Simulation summary

Task: estimate the PBEsol result for Cd1 Co2 Mg1 (P4/mmm) (remark: not the ground state).
Answer: volume 14.1 Å³ per atom